First-principles data

When the (0 0 1) facet of BaPb9W10O40 [I-4, No. 82] is calculated with r²SCAN, the surface energy is 0.38 J/m2. We ran r2SCAN+rVV10 on Sr6Zn3Ga2Sn2Se16 [I213, No. 199] and found that its energy of formation is -1.35 eV/atom.